Simulation summary

Crystal  Symmetry  System  Method  Result
Na₂CaZnF₆  Fm3̄m  -  r2SCAN meta-GGA  lowest ω_opt(Γ) (< 0 if imaginary) -139.2 cm^-1; average ε_∞ 1.984; n_∞ (orientational average) 1.408; birefringence (n_e − n_o) 0.000
ordered In₀.₇₅Ga₀.₂₅Se₀.₇₅S₀.₂₅  Cm  under 6 GPa  rVV10  lowest ω_opt(Γ) (< 0 if imaginary) 41.22 cm^-1